DFT (PBEsol) gives a neutral Se vacancy in Zn2SSe in R3m (28-atom cell, from the pure elements) a formation energy of 3.10 eV.